Pt2TiAl in Pmmn was studied in DFT-r2SCAN, where its Bader volume averaged over Pt sites equals 22.2 Å³, its Bader volume averaged over Ti sites equals 9.1 Å³ and its Bader volume averaged over Al sites equals 6.3 Å³.
Within DFT-r2SCAN, NiZn2Si2 in C2/m is found to have a Bader volume averaged over Ni sites of 13.3 Å³, a Bader volume averaged over Zn sites of 13.0 Å³ and a Bader volume averaged over Si sites of 15.3 Å³.